Calculated properties

| formula | system | method | ionization potential [eV] |
|---|---|---|---|
| WSe2 (tungsten(IV) selenide) | freestanding sheet | DFT-r2SCAN | 5.34 |